Simulation summary

r2SCAN+rVV10//rev-vdW-DF2 gives an adlayer of RuCp on Ru(10-11) (lateral cell area: 1.59 nm²) (remark: not checked against measurements) an adlayer formation energy per adsorbate at 4.4/nm², with bulk Ru, gaseous CH₄ and gaseous H₂ as reference states of 5.51 eV.

r2SCAN+rVV10//rev-vdW-DF2 predicts that an adlayer of atomic N on Ni-terminated δ-Ni2Si(100) (axes b < a < c) (1.05 nm² cell) (remark: not checked against measurements) has an integral formation energy per adsorbate at 1.0 nm⁻², referred to gaseous N₂ of -0.08 eV and an integral formation energy per adsorbate at 3.8 nm⁻², referred to gaseous N₂ of 0.04 eV.

optB88-vdW//rev-vdW-DF2 gives a layer of N(CH₃)₂ adsorbates on the mixed Sc–Si termination of ScSi(010) (axis convention c < a < b) (lateral cell area: 1.16 nm²) (remark: not checked against measurements; the surface itself rearranges; a forced packing, past saturation; the program warned about an electronic state) a coverage-dependent average formation energy per adsorbate, θ = 6.9 nm⁻², relative to CH₄, NH₃ and H₂ in the gas phase of 1.47 eV.

RPBE//rev-vdW-DF2 predicts that an adlayer of atomic F on Al-terminated Al3Ta(110) (1.4 nm² cell) (remark: not checked against measurements; the surface itself rearranges) has an integral formation energy per adsorbate at 10.8 nm⁻², referred to gaseous F₂ of -4.05 eV.